When LiFe2Al (space group I4/mmm) is calculated with r²SCAN, the density is 4.87 g/cm³, the energy above competing phases is 190 meV/atom, the cohesive energy is 3.61 eV/atom and the states at Fermi level is 0.48 per eV per atom.
We ran r²SCAN on intermetallic TaMoFe4 (space group No. 186) and found that its density is 10.38 g/cm³, its energy above competing phases is 77 meV/atom, its cohesive energy is 5.37 eV/atom and its states at Fermi level is 0.56 per eV per atom.
When Sc4MgSi2 (scandium magnesium silicide) (space group No. 2) is calculated with r²SCAN, the density is 3.00 g/cm³, the energy above competing phases is 28 meV/atom, the cohesive energy is 4.48 eV/atom and the states at Fermi level is 0.61 per eV per atom.
When Mg2WSe4 (magnesium tungsten selenide) (space group No. 14) is calculated with r2SCAN+rVV10, the density is 5.74 g/cm³, the energy above competing phases is 87 meV/atom and the cohesive energy is 4.28 eV/atom.
We ran r2SCAN+rVV10 on Y2Mn2Te5 (yttrium manganese telluride) (space group No. 147) and found that its density is 5.23 g/cm³, its energy above competing phases is 43 meV/atom and its cohesive energy is 4.27 eV/atom.
We ran r²SCAN on Ba2Y2S5 (barium yttrium sulfide) (space group No. 63) and found that its density is 4.07 g/cm³, its energy above competing phases is 67 meV/atom and its cohesive energy is 5.42 eV/atom.
When intermetallic CaRhAl (space group No. 62) is calculated with r²SCAN, the density is 4.86 g/cm³, the cohesive energy is 4.41 eV/atom and the states at Fermi level is 0.481 per eV per atom.
When Ru3Ge (ruthenium germanide) (space group No. 4) is calculated with r²SCAN, the density is 11.22 g/cm³, the energy above competing phases is 36 meV/atom, the cohesive energy is 5.79 eV/atom and the states at Fermi level is 0.61 per eV per atom.
We ran r2SCAN+rVV10 on AgSbTe3 (space group No. 11) and found that its density is 7.11 g/cm³, its energy above competing phases is 12 meV/atom, its cohesive energy is 2.77 eV/atom and its states at Fermi level is 0.36 per eV per atom.
When FeVO3 (space group R-3) is calculated with r2SCAN+U, the density is 5.07 g/cm³ and the energy above competing phases is -1 meV/atom.
We ran r²SCAN on Ca2LaAgFe4O12 (space group No. 155) and found that its density is 5.69 g/cm³, its cohesive energy is 5.23 eV/atom and its states at Fermi level is 0.166 per eV per atom.
When Pt3GeSe5 (space group No. 62) is calculated with r2SCAN+rVV10, the density is 9.62 g/cm³, the energy above competing phases is 61 meV/atom and the cohesive energy is 4.44 eV/atom.
We ran r2SCAN+rVV10 on TiMo2Te4 (titanium molybdenum telluride) (space group No. 2) and found that its density is 7.58 g/cm³ and its cohesive energy is 4.21 eV/atom.
When MnInGaAlO6 (space group P31m) is calculated with r²SCAN, the density is 5.74 g/cm³, the energy above competing phases is 84 meV/atom and the cohesive energy is 5.16 eV/atom.
When NaSbBrF3 (space group No. 148) is calculated with r²SCAN, the density is 3.70 g/cm³ and the cohesive energy is 3.49 eV/atom.
We ran r²SCAN on Sr2FeAuS4 (strontium iron gold sulfide) (space group No. 123) and found that its density is 5.03 g/cm³, its energy above competing phases is 197 meV/atom, its cohesive energy is 4.17 eV/atom and its states at Fermi level is 0.14 per eV per atom.